Task: estimate the ωB97M-V//ωB97X-D3(BJ) result for gaseous GeS (name: germanium monosulfide).
Answer: Ge 4p AO contribution to the excess-electron MO (optimized anion) 76 %, S 3p AO contribution to the excess-electron MO (optimized anion) 21 % and √⟨r²⟩ of the excess-electron orbital at the anion's equilibrium structure 2.2 Å

Task: estimate the ωB97M-V//ωB97X-D3(BJ) result for gaseous GeClBr (name: bromochlorogermylene).
Answer: Ge 4p AO contribution to the excess-electron MO (optimized anion) 84 %, Br 4p AO contribution to the excess-electron MO (optimized anion) 7 %, Cl 3p AO contribution to the excess-electron MO (optimized anion) 6 % and √⟨r²⟩ of the excess-electron orbital at the anion's equilibrium structure 1.9 Å

Q: What does ωB97M-V//ωB97X-D3(BJ) give for gaseous GeHEt2 (name: diethylhydridogermanium)?
A: The Ge 4p AO contribution to the excess-electron MO (optimized anion) is 63 %, the Ge 4s AO contribution to the excess-electron MO (optimized anion) is 17 %, the C 2p AO contribution to the excess-electron MO (optimized anion) is 10 %, the H 1s AO contribution to the excess-electron MO (optimized anion) is 7 % and the √⟨r²⟩ of the excess-electron orbital at the anion's equilibrium structure is 1.9 Å.

Q: What does ωB97M-V//ωB97X-D3(BJ) give for gaseous GeH3(OtBu) (name: (tert-butoxy)germane) (remark: the ion is at best metastable)?
A: The Ge 4p AO contribution to the excess-electron MO (optimized anion) is 43 %, the O 2p AO contribution to the excess-electron MO (optimized anion) is 16 %, the H 1s AO contribution to the excess-electron MO (optimized anion) is 16 %, the Ge 4s AO contribution to the excess-electron MO (optimized anion) is 16 %, the residual weight of the relaxed anion's extra-electron orbital after projecting out the occupied free-atom shells is 4 % and the √⟨r²⟩ of the excess-electron orbital at the anion's equilibrium structure is 2.1 Å.